Simulation summary

HfO$_2$/GaAs(110) interface with a nearby oxygen vacancy, 2.0 Å into the amorphous HfO2 from interface 1, the upper (110) face of GaAs against HfO2, at a site bonded to 3 Hf | r²SCAN (remark: one site in one model; the same calculation in HSE06 missed its lab check) | ε(+1/0) − E$_{VBM}$, GaAs 0.33 eV
Ga-site vacancy near the interface of Al$_2$O$_3$ on GaAs(001) terminated by Ga, 0.1 Å into the GaAs from interface 1, the upper cation-terminated (001) face of GaAs against Al2O3, at a site bonded to 2 As + 3 O | r²SCAN (remark: one site in one model; one charge is only metastable; includes a wider rearrangement of the stack; not converged with the cell's size; the same calculation in HSE06 missed its lab check) | ε(0/-1) − E$_{VBM}$, GaAs -0.25 eV